DFT results

Q: What does DFT (LDA) give for Sc₂ZnC (P6₃/mmc)?
A: The DOS within ~0.2 eV of E_F is 0.977 states/eV per atom.

Q: What does DFT (LDA) give for TaAgZnIn (P4mm) (on the lattice of ZrAgZnIn)?
A: The DOS within ~0.2 eV of E_F is 0.333 states/eV per atom and the average Fermi velocity is 5.215 10⁵ m/s.

Task: estimate the DFT-PBEsol result for TiVW (I4mm).
Answer: DOS within ~0.2 eV of E_F 1.450 states/eV per atom, average Fermi velocity 3.126 10⁵ m/s, Voigt–Reuss–Hill shear modulus 42.03 GPa, E_VRH 117.4 GPa, single-crystal elastic constant C11 309.4 GPa and single-crystal elastic constant C12 123.7 GPa

Task: estimate the DFT-PBEsol result for Ba₃Zn₂ (P3̄m1).
Answer: DOS within ~0.2 eV of E_F 1.163 states/eV per atom, Voigt–Reuss–Hill shear modulus 9.93 GPa, E_VRH 25.16 GPa, single-crystal elastic constant C11 31.51 GPa, single-crystal elastic constant C12 11.28 GPa and single-crystal elastic constant C13 11.22 GPa

Task: estimate the MS-B86bl result for NbMn₄Al (F4̄3m).
Answer: DOS within ~0.2 eV of E_F 0.821 states/eV per atom, degree of spin polarisation around E_F 38.43 % and maximum site-projected spin moment 0.916 Bohr magnetons

Task: estimate the DFT-r2SCAN result for MnCuGa (P63/mmc) (+0.8% biaxial strain in the (11-20) plane).
Answer: DOS within ~0.2 eV of E_F 0.486 states/eV per atom, degree of spin polarisation around E_F -54.63 %, maximum site-projected spin moment 3.833 Bohr magnetons, E_strain 1.215 meV per atom and direction-averaged in-plane stress σ_ip (positive for tension) 1.682 GPa

Q: What does GAM give for PtAg₄Sn (C2/m) (remark: doubtful)?
A: The DOS within ~0.2 eV of E_F is 0.319 states/eV per atom.

Q: What does r2SCAN+SOC give for Nb₅Mo (P4/mmm)?
A: The DOS within ~0.2 eV of E_F is 1.137 states/eV per atom.